With LDA, we obtain for a vanadium-on-Au substitution in fluorite-type Al2Au (substitution level 1/8) a D(E) averaged from about 0.4 eV below to about 0.4 eV above E_F of 0.402 states/eV per atom.

Calculations on Au_Rh (site 1 of 3) in tetragonal AlGe3Rh4Y2 (P-4m2, no. 115) (x_Au = 25%) with r²SCAN yield a D(E) averaged from about 0.4 eV below to about 0.4 eV above E_F of 0.578 states/eV per atom.

With r²SCAN, we obtain for Li substituting for Al in Co2AlSi2 (P-3m1) (1 in 6) a D(E) averaged from about 0.4 eV below to about 0.4 eV above E_F of 0.404 states/eV per atom.

Calculations on a neutral Li interstitial in Zr2VS4Te2 (Cm) (27-atom cell) with rVV10 yield a D(E) averaged from about 0.4 eV below to about 0.4 eV above E_F of 0.436 states/eV per atom, a spin polarization near the Fermi level of 62.56 %, a total spin magnetic moment of the cell of 4.617 μB and a largest local magnetic moment (spin contribution) of 1.424 μB.

Calculations on Zr_Nb in tetragonal Mo5Nb2Ta (I4/mmm, no. 139) (substitution level 1/8) with r²SCAN+SOC yield a D(E) averaged from about 0.4 eV below to about 0.4 eV above E_F of 0.589 states/eV per atom.

With rev-vdW-DF2, we obtain for a neutral Hf vacancy (8-fold site) in Hf4MoPd3 (P4/mmm) (32-atom cell) a D(E) averaged from about 0.4 eV below to about 0.4 eV above E_F of 0.799 states/eV per atom.

Calculations on Fe substituting for Ta in L12 TaCo3 (Pm-3m) (1 in 8) with GGA-PBEsol yield a D(E) averaged from about 0.4 eV below to about 0.4 eV above E_F of 1.191 states/eV per atom, a spin polarization near the Fermi level of 7.00 %, a total spin magnetic moment of the cell of 4.305 μB and a largest local magnetic moment (spin contribution) of 2.535 μB.

Calculations on Li_Zn (4-fold site) in tetragonal Ba2MgSi4Zn3 (P-4m2, no. 115) (substitution level 1/12) with r²SCAN yield a D(E) averaged from about 0.4 eV below to about 0.4 eV above E_F of 0.261 states/eV per atom.

With GGA-PBEsol, we obtain for Sn substituting for Ga (next to 4 N) in Ga2AlN2P (P3m1) (1 in 8) a D(E) averaged from about 0.4 eV below to about 0.4 eV above E_F of 0.151 states/eV per atom.

Calculations on O_N (4-fold site) in orthorhombic Ba5F2N4Nb (Amm2, no. 38) (substitution level 1/16) with GGA-PBEsol yield a D(E) averaged from about 0.4 eV below to about 0.4 eV above E_F of 0.250 states/eV per atom.

Calculations on Ge substituting for Cr in NiCr2Te4 (I41/amd) (1 in 8) with vdW-DF2 yield a D(E) averaged from about 0.4 eV below to about 0.4 eV above E_F of 0.540 states/eV per atom, a spin polarization near the Fermi level of 17.96 %, a total spin magnetic moment of the cell of 16.5 μB and a largest local magnetic moment (spin contribution) of 3.041 μB.

With LDA, we obtain for a neutral C interstitial in ScZr3Sn2 (P-4m2) (24-atom cell) a D(E) averaged from about 0.4 eV below to about 0.4 eV above E_F of 0.783 states/eV per atom.

With rev-vdW-DF2, we obtain for V_W⁰ (site 2 of 2) in hexagonal Co3Rh3W2 (P-6m2, no. 187) (supercell size: 24 atoms) a D(E) averaged from about 0.4 eV below to about 0.4 eV above E_F of 0.995 states/eV per atom, a spin polarization near the Fermi level of -26.84 %, a total spin magnetic moment of the cell of 9.586 μB and a largest local magnetic moment (spin contribution) of 1.217 μB.

Calculations on a neutral Nd vacancy in NdNi2B2C (I4/mmm) (30-atom cell) with r²SCAN (remark: doubtful: the cells may be in different spin or electronic states, so their differences needn't come from the stated change) yield a D(E) averaged from about 0.4 eV below to about 0.4 eV above E_F of 0.443 states/eV per atom and a spin polarization near the Fermi level of 36.20 %.

With rVV10, we obtain for rhombohedral S8TaZr3 (R-3m, no. 166) a D(E) averaged from about 0.4 eV below to about 0.4 eV above E_F of 0.325 states/eV per atom.

Calculations on Sn_Ti (site 3 of 3) in rhombohedral Se3Ti2 (R-3, no. 148) (x_Sn = 25%) with r²SCAN (remark: doubtful: the average over energy may be far from the value at the Fermi level itself, and can even change the other way) yield a D(E) averaged from about 0.4 eV below to about 0.4 eV above E_F of 0.598 states/eV per atom.

With TM, we obtain for Pd_Pt in tetragonal Mo5NbPt2 (P-4m2, no. 115) (substitution level 1/8) a D(E) averaged from about 0.4 eV below to about 0.4 eV above E_F of 1.060 states/eV per atom.

Calculations on orthorhombic Au3BiSr2 (Fmmm, no. 69) with optB88-vdW yield a D(E) averaged from about 0.4 eV below to about 0.4 eV above E_F of 0.315 states/eV per atom.

Calculations on V_S⁰ (site 6 of 7) in monoclinic Mo3ReS7Te (Pm, no. 6) (supercell size: 24 atoms) with rVV10 yield a D(E) averaged from about 0.4 eV below to about 0.4 eV above E_F of 0.431 states/eV per atom, a spin polarization near the Fermi level of 4.12 %, a total spin magnetic moment of the cell of 0.547 μB and a largest local magnetic moment (spin contribution) of 0.170 μB.

With HSE06, we obtain for Mo_V in A15 PdV3 (x_Mo = 8.33%) a D(E) averaged from about 0.4 eV below to about 0.4 eV above E_F of 0.815 states/eV per atom.

With rVV10, we obtain for trigonal BaK2O9Ta3 (P-3m1, no. 164) a D(E) averaged from about 0.4 eV below to about 0.4 eV above E_F of 0.148 states/eV per atom.

Calculations on LuCuIn (P31m) with optB88-vdW yield a D(E) averaged from about 0.4 eV below to about 0.4 eV above E_F of 0.422 states/eV per atom.

With r²SCAN+SOC, we obtain for a neutral Sr vacancy (next to 6 Pt) in Sr4Pt3Ga (Pmm2) (32-atom cell) a D(E) averaged from about 0.4 eV below to about 0.4 eV above E_F of 0.443 states/eV per atom.

Calculations on H_i⁰ in monoclinic CY (C2/m, no. 12) (supercell size: 24 atoms) with r²SCAN yield a D(E) averaged from about 0.4 eV below to about 0.4 eV above E_F of 0.452 states/eV per atom.

Calculations on monoclinic Ca4MgNbO6 (C2/m, no. 12) with optB86b-vdW yield a D(E) averaged from about 0.4 eV below to about 0.4 eV above E_F of 0.435 states/eV per atom.

Calculations on La_Pu in hexagonal H3Pu (P63/mmc, no. 194) (substitution level 1/6) with GGA-PBEsol yield a D(E) averaged from about 0.4 eV below to about 0.4 eV above E_F of 1.100 states/eV per atom, a spin polarization near the Fermi level of 96.46 %, a total spin magnetic moment of the cell of 24.77 μB and a largest local magnetic moment (spin contribution) of 3.988 μB.

Calculations on I substituting for S in HfSnS2Te2 (P-3m1) (1 in 8) with rVV10 yield a D(E) averaged from about 0.4 eV below to about 0.4 eV above E_F of 0.358 states/eV per atom.

Calculations on monoclinic Nb2S5Se3W2 (Pm, no. 6) with rVV10 yield a D(E) averaged from about 0.4 eV below to about 0.4 eV above E_F of 0.550 states/eV per atom.

Calculations on Ge substituting for Bi in Sc2SbBi (Pbcm) (1 in 8) with LDA yield a D(E) averaged from about 0.4 eV below to about 0.4 eV above E_F of 0.283 states/eV per atom.

With GGA-PBEsol, we obtain for Ni_Pt in moncheite (PtTe2) (substitution level 1/9) a D(E) averaged from about 0.4 eV below to about 0.4 eV above E_F of 0.409 states/eV per atom.

Calculations on P_N (site 2 of 5) in rhombohedral C2Hf4N5Ti3 (R3m, no. 160) (x_P = 20%) with HISS yield a D(E) averaged from about 0.4 eV below to about 0.4 eV above E_F of 0.243 states/eV per atom.

Calculations on Co_Si (site 7 of 7) in triclinic CSi7Sn8 (P1, no. 1) (substitution level 1/14) with r²SCAN yield a D(E) averaged from about 0.4 eV below to about 0.4 eV above E_F of 0.215 states/eV per atom.